First-principles data

crystal  symmetry  functional  net magnetic moment μ [μB/atom]
Ti8N7  P-3m1  r²SCAN  0.00
Bi3P3S8W4  P3  r2SCAN+rVV10  0.00